First-principles data

When the reaction H* + H* → H2(g) (recombinative desorption) at two neighbouring rebonded atoms at a step's foot (Si-H and Si-H) on H-terminated Si(001)-(2×1) stepped surface whose SB step edges are rebonded (4.73 nm² cell) is calculated with r2SCAN+rVV10, the ZPE correction to Ea is -0.10 eV and the change in zero-point energy on reaction to the separated products is -0.16 eV.